With PBEsol, we obtain for indium-doped wurtzite GaN (33.3% of cation sites) (film orientation (0001), 0% biaxial strain, Ga32In16N48 simulation cell, one quasi-random structure) (remark: not checked against measurements) an a-axis lattice constant of 3.299 Å and a c lattice parameter of 5.359 Å.
With PBEsol, we obtain for perovskite CaTiO3 with 1 Ti replaced by Ge in a supercell of 8 formula units (unstressed P-1 structure, pseudo-cubic axes ordered a ≤ b ≤ c) (remark: not checked against measurements) an a-axis lattice constant of 3.787 Å, a unit-cell edge length b of 3.798 Å, a unit cell parameter c of 3.800 Å, a volume per formula unit of 54.64 Å^3, an average bond angle at anions shared by neighboring octahedra of 154.3 degrees and a maximum deviation of the cell angles from 90° of 1.0 degrees.